Computed values

LDA predicts that Pb3H4Br2 (P-3m1) has a minimum optical phonon frequency ω_min at the Γ point (imaginary modes negative) of -284.0 cm-1.
HSE06 predicts that TaN (P-62m) (+2.4% shear strain between [1-100] and [11-20]) has a calculated E_g of 0.0 eV. Measurements on unstrained TaN (ε, hexagonal, P-62m) find a band gap of 0 eV (a metal, no gap).
HISS gives Nb3Pt intermetallic (Pm-3n) (same cell size and shape as Hf3Pt) a calculated E_g of 0.0 eV. In the lab, unstrained Nb3Pt (A15, Pm-3n) shows a band gap of 0 eV (a metal, no gap).
SevenNet-l3i5 (machine-learned potential) predicts that Ag3CuSn2 (Amm2) has an E_form of 0.0 eV/atom.